Simulation summary

formula & space group & functional & volume [Å³ per atom] \\
\hline
Ge$_{3}$O$_{5}$ & P2$_{1}$/c, No. 14 & r2SCAN+rVV10 & 10.7 \\
Co$_{7}$Si & Im$\bar{3}$m, No. 229 & r²SCAN & 10.9 \\